Calculated properties

Formula  Case  Method  M_tot per cell (spin only, FM start) [μ_B]
wurtzite AlN with Li on 12.5% of the cation sites and V on 12.5% of the cation sites  stress-free, one quasi-random Al36Li6V6N48 cell  r²SCAN+rVV10  2